Simulation summary

Within hybrid DFT (HSE06), Se on the S site (SeS) in BeAg2GeS4 (space group I-4) (3.12% Se) is found to have a computed largest gap near EF of 2.643 eV and a computed energy separation between the highest filled and lowest empty states of 2.643 eV. Pb on the In site (PbIn) in InCoF6 (space group R-3) (1 in 4) was studied in DFT (r2SCAN) (remark: doubtful: the run may have ended in a false, metastable or unconverged electronic or spin state), where its mean density of states in a window of roughly ±0.4 eV centred on EF equals 0.231 states/eV per atom and its spin polarisation near the Fermi level equals -100 %.